Simulation summary

Q: What does DFT-r2SCAN give for CuCo3Ta2 in R-3m?
A: The B0 is 254 GPa.

Q: What does MACE-MPA-0 (machine-learned potential) give for Nb10W in C2/m?
A: The B0 is 184 GPa.